First-principles data

* TaWCr$_{2}$ [P4/mmm], neutral vacancy on the Ta sublattice, 32-atom cell, from the pure elements: DFT-r2SCAN defect formation energy 5.2 eV
* ZnGaAlSe$_{3}$Te [P1], neutral Al-on-Zn antisite defect, 35-atom cell, from the pure elements: r2SCAN+D4+SOC (remark: doubtful: it includes the strain energy of another functional's geometry) defect formation energy 1.2 eV
* Pb$_{2}$Sn$_{3}$HgS$_{6}$ [P1], neutral vacancy on the Sn sublattice (site 1 of 3), 36-atom cell, from the pure elements: DFT-r2SCAN (remark: doubtful: it includes the strain energy of another functional's geometry) defect formation energy 0.0 eV
* HfSnPtSe$_{6}$, neutral Se-on-Pt antisite defect in a sheet, 36-atom cell, from the pure elements: r2SCAN+D3(BJ)-ATM defect formation energy 1.8 eV
* Cs$_{3}$TeO$_{4}$F [P$\bar{4}$3m], neutral native F interstitial, 36-atom cell, from the pure elements: SevenNet-l3i5 (machine-learned potential) defect formation energy -1.7 eV
* Ta4CrFe3 [P4/mmm], neutral Ta vacancy (next to 8 Fe), 32-atom cell, from the pure elements: DFT-PBEsol defect formation energy 2.8 eV
* Cd$_{2}$Zn$_{3}$S$_{3}$Se$_{2}$ [Cm], neutral vacancy on the S sublattice (next to 4 Zn), 30-atom cell, from the pure elements: PET-OMat-S (machine-learned potential) defect formation energy 3.2 eV
* Ga$_{4}$AsSb$_{3}$ [Cm], neutral native Sb interstitial, 32-atom cell, from the pure elements: PET-OMAD-S (machine-learned potential) defect formation energy 2.7 eV
* MgCdZn$_{2}$O$_{4}$ [Cmmm], neutral Mg-on-Cd antisite defect, 32-atom cell, from the pure elements: DFT-r2SCAN (remark: doubtful) defect formation energy -3.6 eV
* MgPbSSe [P2/m], neutral vacancy on the S sublattice, 32-atom cell, from the pure elements: DFT-PBEsol defect formation energy 2.4 eV
* Ag$_{2}$CuInS$_{4}$ [I$\bar{4}$], neutral vacancy on the Ag sublattice (site 2 of 2), 32-atom cell, from the pure elements: DFT-HSE06 (remark: doubtful: it includes the strain energy of another functional's geometry) defect formation energy 2.0 eV
* Ti4Rh3 [R-3], neutral C interstitial, 28-atom cell, Rh-rich: r2SCAN-L (remark: doubtful: it includes the strain energy of another functional's geometry) defect formation energy -0.2 eV